With PBEsol on r2SCAN+rVV10 geometries, we obtain for a freestanding HfO2 membrane with (100) faces and 8 cation layers, derived from the tetragonal P42/nmc polymorph (indexed on a 3.6 × 3.6 × 5.2 Å cell, with 3 HCl taken up on each face per 37 Å² cell) (remark: not checked against measurements; some molecules are loosely bound and turn easily; sensitive to the arrangement of H) a size of the vacuum-level shift from one face to the other of 0.00 eV. Calculations on an M-phase (P21/c) ZrO2 (-111) film with 2 layers of metal ions and vacuum on both sides (with 4 H2O taken up on each face per 44 Å² cell) with r2SCAN on r2SCAN+rVV10 geometries (remark: not checked against measurements; some molecules are loosely bound and turn easily; sensitive to the arrangement of H) yield a size of the vacuum-level shift from one face to the other of 0.00 eV.